First-principles data

## rhombohedral Sb2Te3 [R-3m], Mn on Sb's site
HSE results
remark: this charge state isn't settled
distance from the Mn atom to its nearest neighbour, Te (charge -1): 2.91 Å
displacement of the Mn atom from the lattice site (charge -1): 0.12 Å